Simulation summary

Q: What does rVV10 give for Bi$_{6}$S$_{2}$Se$_{2}$Te$_{5}$ in C2/m, monoclinic (remark: without LO-TO splitting)?
A: The highest-frequency Γ mode without LO–TO splitting is 215 cm-1.

Q: What does PET-OMat-S (machine-learned potential) give for ZrAg$_{2}$In in P2/m, monoclinic?
A: The lowest ω$_{opt}$(Γ) (< 0 if imaginary) is 34.58 cm-1.

Task: estimate the SOGGA result for Cd4S3Se in Pmm2 (remark: doubtful: the k-mesh, or the interpolation on it, may be too coarse).
Answer: static relative permittivity 10.4

Q: What does rVV10 give for PtSe$_{2}$ in R-3m, rhombohedral (P = 2 GPa) (remark: without LO-TO splitting)?
A: The highest-frequency Γ mode without LO–TO splitting is 213 cm-1.

Task: estimate the vdW-DF3-opt1 result for Zr$_{4}$GaC$_{2}$S in P-6m2, hexagonal.
Answer: volume per atom 15.9 Å³/atom

Q: What does MS2 give for Ti$_{3}$Cu in Pm-3n, cubic (constrained to the Ti$_{3}$Au lattice)?
A: The N(E) within ~0.2 eV of E$_{F}$ is 1.251 states/eV per atom.

Task: estimate the HSE12s result for CaIn$_{2}$Se$_{4}$ in I422, tetragonal.
Answer: theoretical smallest valence-to-conduction band gap at the same k-point 2.575 eV

Task: estimate the WC result for Ca$_{5}$NbO$_{6}$ in C2/m, monoclinic (under uniaxial strain of +2.4% in the [100] direction, other dimensions fixed).
Answer: N(E) within ~0.4 eV of E$_{F}$ 0.484 states/eV per atom